Relaxed structures from a DFT study of Y on Al's site at the threading screw (c-type) dislocation in AlN (P63mc)

They can include metastable forms and reference structures, such as a clean host or a free molecule. Learned potentials proposed many of the starting structures, and made any amorphous part.

The defect in the dipole's cell (Al335N336Y, charge -2), relaxed in r2SCAN:
672
Lattice="17.0646 -18.8737 2.4891 20.2065 18.8737 -2.4891 0 0 9.9566" pbc="T T T"
N 26.645 11.688 -1.404
N 17.386 11.665 -1.332
N 15.875 14.314 -1.337
N 20.464 11.69 -1.197
N 23.555 11.694 -1.224
N 18.919 14.403 -1.083
Al 14.234 9.893 -1.035
N 22.011 14.403 -1.03
Al 26.669 9.883 -0.864
Al 15.806 7.226 -0.83
Al 17.356 9.885 -0.768
Al 15.801 12.547 -0.827
N 20.459 17.107 -0.761
Al 18.907 7.19 -0.652
Al 25.118 7.19 -0.748
Al 20.456 9.887 -0.651
Al 23.562 9.887 -0.684
Al 25.117 12.579 -0.661
Al 17.354 4.506 -0.563
Al 22.014 7.186 -0.625
Al 18.898 12.587 -0.615
Al 22.006 12.584 -0.56
Al 20.463 4.494 -0.478
Al 23.581 4.483 -0.539
Al 17.332 15.266 -0.485
Al 20.447 15.277 -0.363
N 34.394 1.832 -0.198
N 4.912 4.503 -0.093
Al 1.799 0.884 0.12
Al 4.896 0.882 0.111
N 7.978 4.609 0.103
Al 26.541 -0.956 0.187
Al 14.117 -0.916 0.199
Al 35.961 0.884 0.181
N 31.245 1.868 0.217
N 9.335 2.072 0.182
Al 7.939 0.927 0.265
N 32.86 4.546 0.259
Al 32.817 0.887 0.353
N 9.595 7.196 0.398
Al 15.768 -3.573 0.495
Al 6.451 3.594 0.494
N 11.149 9.874 0.527
N 11.067 -4.493 0.613
N 29.761 -4.546 0.613
Al 29.629 -1.549 0.633
N 11.159 4.499 0.589
Al 11.066 1.504 0.677
N 29.725 4.525 0.698
Al 12.665 -3.52 0.832
Al 7.977 6.346 0.809
N 12.711 7.199 0.753
Al 26.59 -6.371 0.857
Al 28.052 -3.828 0.853
Al 9.448 3.771 0.889
N 28.189 7.203 0.888
N 14.262 9.893 0.866
N 12.875 1.963 1.04
Al 31.335 3.574 0.969
N 26.634 9.883 1.036
N 7.979 -4.482 1.072
N 31.456 -1.946 1.062
N 26.618 4.501 1.113
N 14.284 4.554 1.093
N 15.821 7.209 1.071
N 17.37 9.895 1.131
N 15.821 12.589 1.064
Al 11.132 -6.278 1.193
Al 29.735 -6.305 1.246
N 9.561 -1.735 1.24
N 28.167 1.786 1.171
Al 11.12 6.305 1.163
N 18.907 7.18 1.249
N 25.085 7.192 1.15
N 23.545 9.897 1.217
N 25.093 12.598 1.241
Al 9.573 -8.984 1.335
N 17.35 4.474 1.337
Al 29.783 6.291 1.3
N 22 7.183 1.277
Al 12.676 9.001 1.305
N 20.456 9.894 1.25
N 18.912 12.61 1.284
N 22.002 12.602 1.339
N 4.904 -4.474 1.364
N 20.448 4.471 1.424
N 23.547 4.473 1.365
N 17.35 15.326 1.404
Al 9.564 -3.617 1.528
N 6.43 -1.774 1.546
N 25.081 1.768 1.531
Al 28.214 3.618 1.546
Al 28.222 8.983 1.478
Al 14.224 11.701 1.452
N 20.453 15.305 1.534
Al 8.016 -6.298 1.566
Al 31.338 -3.67 1.581
N 15.772 1.751 1.574
Al 12.708 3.685 1.558
Al 14.24 6.348 1.569
Al 26.666 6.295 1.639
Al 15.79 9.013 1.613
N 3.354 -1.769 1.693
N 34.413 -1.758 1.684
N 18.882 1.769 1.658
N 21.99 1.768 1.656
Al 25.107 8.981 1.724
Al 17.338 11.696 1.745
Al 26.652 11.652 1.679
Al 15.721 14.422 1.717
Al 17.34 6.3 1.807
Al 18.897 8.99 1.798
Al 22.003 8.986 1.836
Al 6.466 -3.609 1.934
Al 29.505 0.853 1.949
Al 15.778 3.611 1.91
Al 25.122 3.594 1.935
Al 20.452 6.29 1.906
Al 23.561 6.286 1.853
Al 20.443 11.69 1.879
Al 23.554 11.682 1.854
N 26.459 -0.951 2.04
N 17.296 -0.927 1.984
N 20.406 -0.924 1.961
N 23.483 -0.937 1.969
N 1.8 0.926 2.021
N 4.902 0.93 2.017
Al 18.867 14.397 1.995
Al 21.995 14.38 2.047
Al 3.354 -3.6 2.097
N 14.092 -0.972 2.119
N 7.948 0.943 2.13
N 35.956 0.933 2.077
Al 18.892 3.601 2.065
Al 22.008 3.595 2.072
Al 7.878 -0.884 2.243
Al 10.666 -0.708 2.215
Al 26.598 0.876 2.172
Al 14.142 0.951 2.186
N 18.864 -3.61 2.25
N 21.97 -3.62 2.252
N 29.352 -0.884 2.256
Al 17.322 0.914 2.328
Al 20.441 0.91 2.349
Al 23.551 0.902 2.317
N 32.792 0.954 2.253
Al 20.436 17.074 2.31
N 18.87 -14.374 2.356
N 20.422 -6.299 2.431
N 15.75 -3.612 2.391
N 25.072 -3.642 2.378
Al 32.777 -0.976 2.352
Al 1.794 -0.91 2.407
Al 4.889 -0.911 2.358
Al 35.947 -0.911 2.425
N 10.977 1.007 2.441
N 6.472 3.62 2.4
N 15.754 -14.362 2.464
N 17.318 -11.681 2.535
N 20.424 -11.681 2.496
N 18.872 -8.988 2.526
N 21.974 -8.986 2.55
N 17.317 -6.294 2.495
N 23.531 -6.318 2.513
N 23.518 -11.656 2.607
N 15.77 -8.99 2.647
N 14.212 -11.656 2.721
N 25.09 -9.014 2.722
N 14.209 -6.329 2.701
N 12.637 -3.674 2.737
N 28.145 -3.738 2.695
Al 15.74 -1.762 2.727
Al 18.864 -1.779 2.654
Al 21.958 -1.786 2.654
Al 25.006 -1.799 2.747
Al 3.347 1.78 2.7
N 9.553 3.697 2.749
N 8.022 6.323 2.71
N 26.629 -6.356 2.755
Al 6.432 1.785 2.791
Al 17.316 -15.295 2.91
Al 20.418 -15.297 2.877
N 12.647 -8.978 2.905
Al 20.422 -4.48 2.9
Al 27.969 -1.868 2.865
Al 34.387 1.755 2.857
N 31.309 3.713 2.86
N 11.087 -11.66 3.023
Al 17.326 -4.475 2.966
Al 23.519 -4.495 2.966
Al 4.903 4.483 2.983
Al 14.215 -15.294 3.096
Al 18.873 -12.598 3.052
Al 21.966 -12.591 3.09
Al 20.423 -9.89 3.113
Al 18.878 -7.183 3.072
Al 21.969 -7.183 3.087
N 11.085 -6.293 3.094
N 29.762 -6.311 3.143
Al 9.493 1.853 3.058
N 11.161 6.278 3.064
Al 15.775 -12.592 3.164
Al 17.332 -9.896 3.159
Al 23.509 -9.878 3.22
N 9.536 -8.98 3.233
Al 15.791 -7.198 3.204
Al 14.242 -4.531 3.183
Al 26.594 -4.539 3.23
Al 7.975 4.523 3.235
N 29.742 6.313 3.2
N 12.713 8.973 3.205
Al 14.233 -9.88 3.347
Al 25.06 -7.211 3.257
Al 12.725 -1.951 3.321
Al 32.903 4.545 3.313
Al 12.681 -12.569 3.416
N 9.424 -3.72 3.397
N 31.305 -3.617 3.425
Al 31.396 1.971 3.433
N 28.117 3.686 3.434
N 28.194 8.995 3.378
N 14.269 11.681 3.351
Al 26.631 -9.882 3.464
Al 12.681 -7.194 3.492
N 7.957 -6.325 3.467
N 12.675 3.529 3.455
N 14.254 6.275 3.464
N 26.623 6.315 3.54
Al 9.566 7.194 3.469
N 15.812 8.98 3.512
Al 11.125 -9.887 3.644
Al 28.18 -7.194 3.558
N 25.087 8.99 3.624
Al 11.128 9.896 3.606
N 17.378 11.679 3.641
N 26.638 11.673 3.58
N 15.858 14.389 3.617
Al 11.101 -4.508 3.679
Al 29.729 -4.49 3.693
N 29.71 1.256 3.708
Al 11.077 4.502 3.687
N 17.353 6.27 3.706
N 18.912 8.974 3.697
N 22.002 8.981 3.738
N 6.429 -3.574 3.843
N 10.961 -1.367 3.808
N 15.792 3.566 3.801
N 25.086 3.566 3.843
Al 29.766 4.507 3.773
N 20.451 6.271 3.806
N 23.543 6.272 3.755
Al 12.667 7.198 3.842
N 20.462 11.691 3.781
N 23.553 11.697 3.755
Al 9.567 -7.205 3.852
Al 14.229 9.9 3.944
N 18.922 14.402 3.897
N 22.016 14.404 3.949
N 3.341 -3.572 3.996
N 26.595 0.842 4.038
N 18.892 3.574 3.963
N 21.992 3.57 3.971
Al 28.221 7.198 3.96
N 7.902 -0.867 4.088
N 14.134 0.87 4.1
Al 14.206 4.495 4.147
Al 15.782 7.199 4.147
Al 26.664 9.874 4.119
Al 15.797 12.591 4.118
Al 7.966 -4.593 4.188
Al 9.286 -2.053 4.219
N 17.315 0.88 4.221
N 20.434 0.88 4.249
N 23.536 0.87 4.219
Al 28.058 1.959 4.192
Al 26.645 4.547 4.219
Al 25.104 7.202 4.232
Al 17.344 9.889 4.204
N 20.494 17.11 4.212
N 1.798 -0.876 4.304
N 4.882 -0.877 4.257
N 35.968 -0.864 4.311
N 32.823 -0.778 4.275
Al 12.475 1.775 4.26
Al 18.894 7.188 4.324
Al 20.45 9.887 4.326
Al 23.557 9.891 4.295
Al 25.117 12.581 4.317
Al 4.898 -4.503 4.442
Y 30.481 -1.242 4.407
Al 17.324 4.497 4.412
Al 23.562 4.488 4.443
Al 22.005 7.188 4.354
Al 18.896 12.587 4.361
Al 22.006 12.585 4.417
Al 20.448 4.493 4.5
Al 17.351 15.293 4.475
N 15.806 -1.819 4.622
N 18.889 -1.809 4.552
N 21.994 -1.815 4.554
N 25.111 -1.827 4.647
N 3.377 1.809 4.6
Al 15.718 1.808 4.595
Al 25.121 1.783 4.642
Al 20.457 15.279 4.608
N 28.222 -1.948 4.741
Al 6.429 -1.809 4.684
Al 34.331 -1.759 4.72
N 6.514 1.806 4.692
Al 18.876 1.808 4.727
Al 22.002 1.801 4.734
N 17.315 -15.26 4.81
N 20.426 -15.263 4.777
N 20.434 -4.502 4.8
Al 3.343 -1.807 4.777
N 34.438 1.849 4.756
N 17.329 -4.503 4.865
N 23.55 -4.516 4.868
N 9.695 1.853 4.915
N 4.936 4.494 4.885
N 14.2 -15.255 4.991
N 18.876 -12.579 4.952
N 21.983 -12.575 4.991
N 20.431 -9.887 5.014
N 18.88 -7.194 4.972
N 21.987 -7.195 4.988
Al 20.447 -0.883 5.04
N 15.764 -12.57 5.064
N 17.328 -9.893 5.059
N 23.536 -9.884 5.119
N 15.788 -7.22 5.102
N 14.267 -4.608 5.079
N 26.666 -4.549 5.122
Al 17.352 -0.878 5.057
Al 23.557 -0.886 5.061
Al 26.748 -0.946 5.123
Al 1.811 0.884 5.098
Al 4.929 0.88 5.099
N 8.055 4.51 5.125
Al 17.303 -17.094 5.218
N 14.214 -9.867 5.245
N 25.098 -7.219 5.153
N 12.915 -2.069 5.152
Al 14.31 -0.921 5.227
Al 8.124 0.922 5.194
Al 35.977 0.887 5.155
N 32.9 4.62 5.21
N 12.661 -12.523 5.308
Al 18.891 -3.575 5.33
Al 21.994 -3.582 5.329
N 31.502 2.082 5.277
Al 18.87 -14.397 5.435
N 26.667 -9.894 5.363
N 12.651 -7.196 5.394
Al 32.915 0.924 5.367
N 9.608 7.185 5.366
Al 15.768 -14.396 5.542
N 11.094 -9.876 5.543
N 28.236 -7.205 5.456
Al 20.434 -6.277 5.51
Al 15.794 -3.59 5.457
Al 25.098 -3.592 5.463
Al 6.475 3.578 5.488
N 11.153 9.866 5.504
Al 17.331 -11.696 5.614
Al 20.424 -11.69 5.574
Al 18.883 -8.985 5.604
Al 21.975 -8.979 5.631
Al 17.342 -6.282 5.569
Al 23.535 -6.285 5.596
N 11.091 -4.496 5.578
N 29.83 -4.468 5.613
N 11.179 4.498 5.58
Al 23.511 -11.674 5.696
Al 15.798 -8.997 5.728
Al 11.187 -1.492 5.656
N 29.733 4.537 5.675
N 12.707 7.186 5.739
Al 14.24 -11.667 5.796
Al 25.079 -8.993 5.802
N 9.54 -7.193 5.753
Al 14.27 -6.342 5.795
Al 26.637 -6.305 5.827
Al 28.192 -3.549 5.784
Al 29.814 1.291 5.848
Al 9.58 3.529 5.809
Al 8.017 6.291 5.78
N 14.264 9.877 5.843
Al 12.801 -3.764 5.866
N 28.186 7.22 5.86
Al 12.68 -8.989 5.983
N 9.379 -1.956 6.03
N 28.035 1.935 6.022
Al 31.413 3.744 6.003
N 14.273 4.487 6.029
N 15.816 7.187 6.043
N 26.644 9.906 6.018
N 15.859 12.529 6.018
Al 11.127 -11.675 6.106
N 7.969 -4.547 6.092
N 26.619 4.542 6.119
N 25.084 7.208 6.131
N 17.377 9.869 6.103
Al 11.131 -6.297 6.158
Al 29.747 -6.25 6.219
N 12.69 1.744 6.197
Al 11.117 6.286 6.153
N 18.911 7.174 6.225
N 20.461 9.889 6.228
N 23.548 9.903 6.195
N 25.106 12.609 6.217
Al 9.575 -8.99 6.31
N 4.905 -4.469 6.342
N 17.351 4.476 6.315
N 23.553 4.467 6.343
Al 29.778 6.312 6.271
N 22.003 7.181 6.255
Al 12.678 8.99 6.283
N 18.924 12.595 6.264
N 22.012 12.603 6.317
N 20.454 4.469 6.402
Al 14.241 11.679 6.42
N 17.389 15.305 6.383
N 25.124 1.735 6.544
N 15.821 1.778 6.499
Al 12.686 3.625 6.487
Al 14.235 6.305 6.523
Al 28.227 8.998 6.458
N 20.476 15.303 6.508
Al 8.011 -6.339 6.568
Al 9.545 -3.675 6.55
Al 31.385 -3.557 6.608
N 6.483 -1.745 6.58
N 34.52 -1.745 6.618
N 18.902 1.771 6.629
N 22.009 1.763 6.636
Al 28.209 3.651 6.581
Al 26.664 6.324 6.631
Al 15.791 8.993 6.585
N 3.377 -1.765 6.678
N 31.553 -1.729 6.69
Al 25.113 8.997 6.704
Al 17.363 11.655 6.724
Al 26.676 11.686 6.657
Al 15.849 14.28 6.737
Al 17.342 6.298 6.784
Al 23.567 6.285 6.831
Al 18.905 8.979 6.776
Al 22.01 8.985 6.814
Al 23.566 11.689 6.831
Al 6.474 -3.604 6.913
N 20.445 -0.925 6.94
Al 15.785 3.614 6.886
Al 25.135 3.585 6.911
Al 20.457 6.287 6.884
Al 20.457 11.683 6.858
N 26.765 -1.014 7.044
N 17.346 -0.926 6.962
N 23.56 -0.939 6.954
N 1.824 0.929 6.999
N 4.945 0.931 6.995
Al 18.899 3.602 7.039
Al 18.906 14.379 6.972
Al 22.016 14.379 7.025
N 17.326 -17.056 7.118
Al 3.362 -3.598 7.078
N 14.305 -0.934 7.091
Al 26.755 0.899 7.146
N 35.988 0.944 7.062
N 8.152 0.976 7.115
Al 22.016 3.592 7.051
N 18.883 -3.61 7.23
N 21.992 -3.62 7.228
Al 8.113 -0.945 7.184
Al 11.572 0.735 7.175
Al 14.367 0.893 7.198
N 18.881 -14.374 7.335
Al 4.933 -0.909 7.34
Al 30.266 -0.518 7.266
Al 17.361 0.915 7.302
Al 20.46 0.909 7.327
Al 23.581 0.901 7.304
N 32.902 0.99 7.25
Al 20.478 17.067 7.296
N 15.769 -14.354 7.441
N 20.432 -6.3 7.41
N 15.775 -3.614 7.363
N 25.106 -3.642 7.356
N 11.283 -0.982 7.408
Al 1.823 -0.907 7.385
Al 33.051 -0.857 7.354
Al 36.014 -0.902 7.4
N 6.492 3.615 7.383
N 17.327 -11.678 7.513
N 20.435 -11.686 7.475
N 18.879 -8.989 7.504
N 21.985 -8.994 7.53
N 17.327 -6.297 7.47
N 23.543 -6.314 7.495
N 23.543 -11.686 7.591
N 15.778 -8.982 7.627
Al 18.898 -1.779 7.635
Al 22.003 -1.786 7.628
N 14.227 -11.633 7.695
N 25.098 -9.017 7.697
N 26.651 -6.36 7.714
N 14.226 -6.315 7.695
N 12.696 -3.686 7.725
N 28.224 -3.706 7.693
Al 15.816 -1.779 7.747
Al 25.131 -1.787 7.679
Al 3.373 1.781 7.674
Al 6.502 1.767 7.726
N 9.608 3.679 7.714
N 8.033 6.33 7.672
N 29.774 1.207 7.841
Al 17.324 -15.293 7.887
Al 20.431 -15.298 7.854
N 12.65 -8.968 7.882
Al 17.342 -4.479 7.94
Al 20.439 -4.48 7.878
Al 23.54 -4.486 7.95
Al 34.436 1.804 7.861
N 31.346 3.743 7.88
Al 18.88 -12.598 8.031
N 11.093 -11.645 8.007
Al 18.886 -7.184 8.05
Al 12.756 -1.84 8.025
Al 4.914 4.475 7.964
Al 14.224 -15.273 8.059
Al 15.782 -12.584 8.14
Al 21.978 -12.6 8.071
Al 17.338 -9.892 8.139
Al 20.429 -9.892 8.092
Al 21.98 -7.185 8.066
N 11.09 -6.267 8.059
N 29.777 -6.328 8.117
N 11.163 6.295 8.055
Al 23.522 -9.894 8.195
N 9.54 -8.959 8.212
Al 15.802 -7.192 8.191
Al 25.075 -7.211 8.226
Al 14.272 -4.513 8.21
Al 26.628 -4.543 8.164
Al 28.184 -1.96 8.248
Al 8.002 4.534 8.163
N 29.741 6.315 8.17
N 12.715 8.978 8.183
Al 14.241 -9.864 8.327
Al 31.347 1.921 8.293
Al 9.517 1.958 8.305
Al 32.929 4.55 8.326
N 14.272 11.667 8.324
Al 12.705 -12.525 8.4
Al 26.634 -9.894 8.438
N 9.576 -3.517 8.449
N 12.826 3.726 8.357
N 14.294 6.328 8.424
N 28.195 8.995 8.357
Al 12.684 -7.182 8.465
Al 28.187 -7.203 8.533
N 7.998 -6.266 8.463
N 31.438 -3.791 8.475
N 28.192 3.589 8.478
N 26.642 6.293 8.528
Al 9.566 7.193 8.452
N 15.826 8.992 8.487
Al 11.127 -9.871 8.625
Al 11.147 4.512 8.645
N 25.095 8.987 8.603
Al 11.121 9.878 8.585
Al 11.174 -4.489 8.676
Al 29.77 -4.534 8.684
N 17.367 6.278 8.687
N 23.552 6.269 8.731
N 18.92 8.971 8.677
N 22.007 8.98 8.715
Al 9.584 -7.183 8.843
N 6.461 -3.559 8.804
N 29.861 -1.33 8.803
N 11.284 1.381 8.779
N 15.822 3.579 8.796
N 25.102 3.558 8.806
Al 29.795 4.518 8.762
N 20.461 6.27 8.784
Al 12.683 7.208 8.809
N 18.911 3.574 8.939
N 22.006 3.569 8.95
Al 28.228 7.196 8.946
N 3.363 -3.571 8.976
N 14.344 0.874 9.046
Al 8.047 -4.485 9.146
Al 31.564 -2.015 9.132
N 8.12 -0.863 9.1
N 26.726 0.833 9.055
Al 14.285 4.598 9.145
N 4.94 -0.875 9.232
N 33.012 -0.823 9.208
N 17.368 0.881 9.202
N 20.455 0.88 9.227
N 23.566 0.87 9.199
Al 28.431 1.761 9.155
Al 12.962 2.06 9.184
Al 26.684 4.494 9.18
Al 9.778 -1.767 9.264
N 1.829 -0.877 9.284
N 36.017 -0.872 9.3
Al 4.93 -4.492 9.418
N 18.857 -1.808 9.534
N 21.959 -1.82 9.524
N 25.024 -1.852 9.566
Al 6.536 -1.802 9.599
N 15.724 -1.803 9.649
N 3.354 1.811 9.573
N 6.44 1.823 9.622
Al 15.82 1.814 9.634
Al 25.185 1.784 9.583
Al 3.384 -1.806 9.748
Al 34.448 -1.802 9.747
Al 18.91 1.81 9.713
Al 22.026 1.801 9.71
N 17.327 -15.253 9.788
N 20.438 -15.263 9.754
N 17.302 -4.494 9.843
N 20.417 -4.502 9.778
N 23.522 -4.523 9.848
N 18.878 -12.575 9.931
N 12.542 -1.848 9.883
N 14.22 -15.228 9.962
N 15.769 -12.558 10.041
N 21.985 -12.582 9.97
N 17.321 -9.881 10.038
N 20.426 -9.887 9.992
N 18.868 -7.19 9.951
N 21.974 -7.199 9.964
Al 17.311 -0.875 10.046
Al 20.423 -0.884 10.017
Al 23.512 -0.893 10.022
N 23.527 -9.895 10.092
N 25.068 -7.255 10.124
N 15.762 -7.188 10.087
N 26.567 -4.668 10.053
N 14.186 -4.506 10.101
N 27.886 -2.159 10.074
Al 17.328 -17.086 10.198
N 14.211 -9.858 10.225
N 12.67 -12.519 10.297
N 26.66 -9.902 10.341
Al 18.873 -3.575 10.307
Al 21.975 -3.583 10.308
Al 18.88 -14.394 10.412
N 12.636 -7.184 10.363
N 28.214 -7.23 10.437
Al 25.074 -3.607 10.427
Al 15.783 -14.381 10.518
N 11.093 -9.869 10.522
Al 20.425 -6.277 10.487
Al 17.333 -11.686 10.592
Al 20.426 -11.691 10.552
Al 18.879 -8.981 10.583
Al 21.97 -8.982 10.606
Al 17.329 -6.273 10.552
Al 23.523 -6.294 10.568
Al 23.513 -11.681 10.665
Al 15.788 -8.977 10.707
N 9.542 -7.183 10.74
Al 14.246 -11.658 10.78
Al 25.065 -9.014 10.778
Al 14.228 -6.286 10.766
Al 12.678 -8.976 10.961
Al 11.128 -11.671 11.08
N 17.312 -17.057 12.098
